DFT results

Task: estimate the sX-LDA result for Be8CoIrAl2 in P-4m2, No. 115 (at p = 6 GPa).
Answer: calculated bandgap 0.18 eV

Task: estimate the r2SCAN+D3(BJ) result for Mg2AlSi2 in Immm, No. 71 (uniaxially strained by +1.6% along [010], zero transverse strain).
Answer: density of states within about 0.2 eV of the Fermi energy 0.319 states/eV per atom, elastic strain energy 2.878 meV atom⁻¹ and σ (uniaxial, tension positive) 2.942 GPa

Task: estimate the LDA result for PbRuO3 in Pnma, No. 62 (at p = 8 GPa).
Answer: magnetic moment per atom 0.00 μB per atom

Task: estimate the PET-MAD-S 1.6 (machine-learned potential) result for Ru4ZnGa5 in P4/mmm, No. 123.
Answer: VRH shear modulus G 74.58 GPa, Hill Young's modulus EH 194.0 GPa, second-order elastic constant C11 264.6 GPa, second-order elastic constant C12 116.2 GPa, second-order elastic constant C13 109.0 GPa and second-order elastic constant C33 260.0 GPa